Pb3Zn (space group Pm-3m) was studied in MACE-MPA-0 (machine-learned potential) (remark: doubtful: the cell and its end members may not have kept one structure), where its alloy formation energy referenced to the Fm-3m phases of lead and zinc equals 122.7 meV atom⁻¹.
PbZn (space group P4/mmm) was studied in RPBE (remark: doubtful: the cell and its end members may not have kept one structure), where its alloy formation energy referenced to the Fm-3m phases of lead and zinc equals 199.0 meV atom⁻¹.